{"formula": "monoclinic perovskite bismuth scandate", "xc": "DFT-HSE06", "calculated least direct gap [eV]": 4.05}
{"formula": "Li6Zn3N4", "sg": "P-3m1", "xc": "DFT-HSE06", "calculated least direct gap [eV]": 1.74}
{"formula": "NiPtO3", "sg": "R3c", "xc": "r²SCAN+U", "calculated least direct gap [eV]": 1.54}
{"formula": "RbBa2Sr2Ca2H5S4", "sg": "Ccce", "xc": "DFT-HSE06", "calculated least direct gap [eV]": 3.25}
{"formula": "ordered Mg0.25Cd0.75Te", "sg": "I-42m", "xc": "HSEsol", "calculated least direct gap [eV]": 1.94, "calculated band gap with spin-orbit coupling [eV]": 1.64, "density [g/cm³]": 5.35, "energy above competing phases [meV/atom]": 2}
{"formula": "NaMoAs", "sg": "P63/m", "xc": "DFT-HSE06", "calculated least direct gap [eV]": 0.31}
{"formula": "Nb2O5 (niobium pentoxide)", "sg": "C2/m", "observed": "Nb2O5 (orthorhombic, Pbam): band gap = 3.5 eV", "xc": "DFT-HSE06", "calculated least direct gap [eV]": 4.14}
{"formula": "ordered GeTe0.5Se0.5", "sg": "R3m", "xc": "DFT-HSE06", "calculated least direct gap [eV]": 1.14, "calculated band gap with spin-orbit coupling [eV]": 0.51}